First-principles data

| Compound | Space group | Theory | Remark | Result |
|---|---|---|---|---|
| tetragonal Cr-W-Pt compound CrWPt10 | I4/mmm, no. 139 | PBEsol | - | density of states within about 0.4 eV of the Fermi level 1.102 states/eV per atom; spin polarisation near the Fermi level 1.51 %; shear modulus (Hill average) 99.71 GPa; Young's modulus (Hill average) 268.0 GPa; highest zone-centre vibration of the computed cell 265.7 cm⁻¹; largest spin moment on one atom 1.183 μB |
| Ta2Zr3VN6 | P-6m2 | r2SCAN | - | density of states within about 0.4 eV of the Fermi level 0.402 states/eV per atom |
| monoclinic Ag2HgSiSe3Te | Cm, no. 8 | PBEsol | - | density of states within about 0.4 eV of the Fermi level 0.135 states/eV per atom |
| hexagonal tantalum tin selenide (TaSnSe2) | P-6m2, no. 187 | N12 | - | density of states within about 0.4 eV of the Fermi level 0.415 states/eV per atom |
| orthorhombic Ti-Pt-Ni-Zn compound TiPtNiZn | F222, no. 22 | LDA | doubtful: the average over energy may be far from the value at the Fermi level itself, and can even change the other way | density of states within about 0.4 eV of the Fermi level 0.681 states/eV per atom |
| monoclinic Ta-Ru-Co-Pt compound TaRuCoPt | P2/m, no. 10 | r2SCAN | - | density of states within about 0.4 eV of the Fermi level 0.649 states/eV per atom; highest zone-centre vibration of the computed cell 253.2 cm⁻¹ |
| tetragonal strontium copper hydride (SrCuH4) | I4/mcm, no. 140 | TASK | - | density of states within about 0.4 eV of the Fermi level 0.335 states/eV per atom |
| orthorhombic Fe-Co-In-Ga compound FeCo2In2Ga2 | Fmmm, no. 69 | LDA (VWN) | doubtful: the cells may be in different spin or electronic states, so their differences needn't come from the stated change | density of states within about 0.4 eV of the Fermi level 0.782 states/eV per atom |
| BaSrRu4P4 | Cmmm | HSE12+SOC | - | density of states within about 0.4 eV of the Fermi level 0.217 states/eV per atom; energy of mixing from BaRu2P2 and SrRu2P2 in the I4/mmm structure 11.33 meV/atom |
| monoclinic Pd-Pt-Ag compound PdPtAg10 | C2/m, no. 12 | rVV10 | - | density of states within about 0.4 eV of the Fermi level 0.276 states/eV per atom |
| tetragonal platinum nickel silicide (PtNiSi) | P4/nmm, no. 129 | PBEsol | - | density of states within about 0.4 eV of the Fermi level 0.169 states/eV per atom |
| Ir3SnPb2 | R32 | HSE06 | - | density of states within about 0.4 eV of the Fermi level 0.341 states/eV per atom; highest zone-centre vibration of the computed cell 186.0 cm⁻¹; energy of mixing from IrSn and IrPb in the P63/mmc structure 1.600 meV/atom |
| monoclinic Ca-La-Zn compound CaLaZn | Cm, no. 8 | HISS+SOC | - | density of states within about 0.4 eV of the Fermi level 0.815 states/eV per atom |
| rhombohedral magnesium platinum gallium oxide (Mg2PtGaO6) | R3, no. 146 | PBEsol | - | density of states within about 0.4 eV of the Fermi level 0.438 states/eV per atom; shear modulus (Hill average) 78.40 GPa; Young's modulus (Hill average) 205.9 GPa; elastic constant C11 299.1 GPa; elastic constant C12 140.0 GPa; elastic constant C13 130.3 GPa |
| monoclinic zinc molybdenum selenide (ZnMoSe4) | P2/c, no. 13 | OFR2 | - | density of states within about 0.4 eV of the Fermi level 0.457 states/eV per atom |
| orthorhombic Eu-Pd-Zn-Al compound EuPdZnAl2 | Fmm2, no. 42 | PBEsol | - | density of states within about 0.4 eV of the Fermi level 1.676 states/eV per atom; spin polarisation near the Fermi level 68.77 %; highest zone-centre vibration of the computed cell 328.3 cm⁻¹; largest spin moment on one atom 6.696 μB |